Computed values

We ran r2SCAN+rVV10 on ScMg2LuCs2Se6 (space group P2_1/c) and found that its volumetric mass density is 4.73 g/cm3, its formation energy with respect to competing phases is 19 meV/atom and its E_coh is 4.27 eV atom⁻¹.
We ran r2SCAN+rVV10 on the scandium aluminum nitride Sc3AlN2 (space group P6_3/mmc) and found that its net magnetic moment μ is 0.00 μ_B/atom.
We ran hybrid DFT (HSE06) on Co3O4 (space group Fd-3m) and found that its theoretical E_gap is 3.46 eV.
When the copper aluminum iodide CuAlI4 (space group P-43n) is calculated with r2SCAN+rVV10, the net magnetic moment μ is 0.00 μ_B/atom.
When a neutral N vacancy in Be4HfN4 (space group R3m) is calculated with DFT (r2SCAN), the vacancy-induced change in total magnetic moment is 0.00 μB.
We ran DFT (r2SCAN) on W2N3 (ditungsten trinitride) (space group P-31m) and found that its volumetric mass density is 11.99 g/cm3, its E_coh is 6.22 eV atom⁻¹ and its DOS(EF) is 0.266 per eV per atom.
We ran r2SCAN+rVV10 on In4CdAs4Se (space group R3m) and found that its ΔEf is -0.42 eV atom⁻¹.
We ran DFT (r2SCAN) on the cesium bismuth sulfide Cs3BiS3 (space group P2_13) and found that its incompressibility is 13 GPa.
When RbB5C (space group P4/m) is calculated with G0W0 from r2SCAN, the theoretical QP gap at the G0W0 level is 2.23 eV.
When the platinum zinc germanide Pt14ZnGe (space group R3m) is calculated with DFT (r2SCAN), the theoretical E_gap is 0.00 eV.
We ran DFT (r2SCAN) on Cu2SrK2Ge2Se6 (space group C2) and found that its volumetric mass density is 4.11 g/cm3, its formation energy with respect to competing phases is 23 meV/atom and its E_coh is 3.55 eV atom⁻¹.
We ran DD-r2SCANH with spin-orbit coupling on Li3Ag4Cd6In7S20 (space group I-4) and found that its DD-r²SCANH Eg(min. direct) − Eg(fundamental) is 0.03 eV.
We ran r2SCAN+rVV10 on the bismuth aluminum sulfide BiAlS3 (space group Pm) and found that its volumetric mass density is 4.66 g/cm3, its formation energy with respect to competing phases is 26 meV/atom and its E_coh is 3.93 eV atom⁻¹.
We ran DFT (r2SCAN) on the zirconium oxide Zr36O37 (space group Amm2) and found that its net magnetic moment μ is 0.00 μ_B/atom.
When PbAl2O4 (lead aluminate) (space group Cm) is calculated with DFT (r2SCAN), the theoretical minimum direct energy gap is 4.04 eV.
When Hf3ZrTi5 (space group P-62m) is calculated with DFT (LDA), the incompressibility is 123 GPa.
We ran DFT (r2SCAN) on LaNi2In2 (space group C2/m) and found that its net magnetic moment μ is 0.00 μ_B/atom.
We ran DFT (r2SCAN) on the (11-20) facet of LaNiIn intermetallic (space group P-62m) (without spin polarization) and found that its E_surf is 1.08 J m⁻².
We ran DFT (r2SCAN) on the cobalt tin boride Co6Sn2B (space group Fm-3m) and found that its shear modulus of elasticity is 60 GPa and its modulus of elasticity in tension is 161 GPa.
We ran r2SCAN+rVV10, against HSE06's band edges on H at an interstitial site in indium aluminum antimonide InAl7Sb8 (space group C2) and found that its distance of the deepest charge transition level from the closer band edge is 0.57 eV, its EC − ED is 1.18 eV, its acceptor charge transition level referenced to the VBM is 0.57 eV and its E_f(H_i⁺, EF = E_VBM) is 1.36 eV.
When Cd8Mg27SiTe36 (1 0 0) (space group P-4m2) is calculated with DFT (r2SCAN), the E_surf is 0.32 J m⁻².
When Al13Ga8Mg2Sr8Li8SiN31 (space group P1) is calculated with DFT (r2SCAN), the shear modulus of elasticity is 84 GPa and the modulus of elasticity in tension is 206 GPa.
We ran DFT (r2SCAN) on Cu2ZnSiS4 (CZSiS) (space group P-42_1m) and found that its net magnetic moment μ is 0.00 μ_B/atom.
We ran DFT (r2SCAN) on PbSO3F4 (space group P2_13) and found that its average volume per atom is 14.9 Å3/atom.